First-principles data

Calculations on a neutral vacant C site (site 3 of 3) in Ge4SnC3 (No. 156) (32-atom supercell) with PBE (remark: doubtful) yield a density of states within about 0.4 eV of the Fermi level of 0.208 states/eV per atom. Calculations on Ti2CrN3 (P-3m1) with r²SCAN yield a density of states within about 0.4 eV of the Fermi level of 0.362 states/eV per atom, a spin polarisation near the Fermi level of -0.14 % and a largest spin moment on one atom of 2.670 μB. With PBEsol, we obtain for Ti substituting for V in rock-salt VC (Fm-3m) (1 in 16) a density of states within about 0.4 eV of the Fermi level of 0.536 states/eV per atom. With r²SCAN, we obtain for ZrB12 (No. 225) a density of states within about 0.4 eV of the Fermi level of 0.094 states/eV per atom. Calculations on a neutral vacant Ta site (12-fold site) in Ta3B2 (No. 127) (30-atom supercell) with LDA yield a density of states within about 0.4 eV of the Fermi level of 0.347 states/eV per atom. With PBEsol, we obtain for PtCuTeS (I-4m2) a density of states within about 0.4 eV of the Fermi level of 0.516 states/eV per atom. Calculations on Ag3La (Fm-3m) with r²SCAN (remark: doubtful) yield a density of states within about 0.4 eV of the Fermi level of 0.529 states/eV per atom. Calculations on SrZn13 (Fm-3c) with PW91 yield a density of states within about 0.4 eV of the Fermi level of 0.158 states/eV per atom.